Mo3S3Se5W [P3m1], chlorine atom occupying a sulfur lattice site (Cl_{S}) (site 2 of 3), 1/9 substitution | r2SCAN+D3(BJ) | calculated gap between filled and empty levels: 0.000 eV
PtS4Se2Zr2, ultrathin sheet | SevenNet-0 (machine-learned potential) | energy of mixing from Zr3Se2S4 and Pt3Se2S4 as such sheets: 74.55 meV/atom
AlAsB2P2 [P3m1], (11-20) slab, film thickness 7.0 Å | PBEsol | ionization potential: 5.41 eV
YCl3 (yttrium trichloride) [C2/m], ultrathin sheet, thickness of 2 layers | LDA (VWN) (remark: doubtful) | electron effective mass: 1.36 m_e